crystal  method  remark  hopping barrier on the upper terrace [eV]  hopping barrier along the step's foot [eV]  barrier for descending the step by a hop, from its upper edge [eV]  Ehrlich-Schwoebel barrier by a hop (descent saddle less terrace saddle) [eV]  barrier for descending the step by exchange, from its upper edge [eV]  Ehrlich-Schwoebel barrier by exchange (descent saddle less terrace saddle) [eV]
isolated Cu adatom at an Sn-alloyed close-packed step edge on Cu(100) (Sn in alternate edge sites)  DFT-PBEsol  the same calculation in r2SCAN+rVV10 missed its lab check on barriers; the adatom is metastable, as it's lower once it enters or rearranges the surface; the added element's arrangement is assumed  0.631  0.421  0.823  0.299  0.269  -0.255
a single Rh adatom at an A step (with a square microfacet), with W in every second site of its edge, of Rh(111)  RPBE  the same calculation in r2SCAN+rVV10 missed its lab check on barriers; the added element's arrangement is assumed  0.240  1.103  0.327  -0.753  0.345  -0.735
one adsorbed Ir atom at an A-type step (square microfacet) of Ir(111) with an alternating Ir–Mg step edge  DFT-PBEsol  the same calculation in r2SCAN+rVV10 missed its lab check on barriers; the adatom is metastable, as it's lower once it enters or rearranges the surface; the added element's arrangement is assumed  0.564  1.456  1.260  0.379  0.264  -0.618